Computed values

| Formula | Theory | Shortest distance across [Å] | Interface dipole [eV] |
|---|---|---|---|
| Im-3m Mo(110) on P-3m1 SrMg2Sb2(0001) | r2SCAN+rVV10 | 2.67 | 1.77 |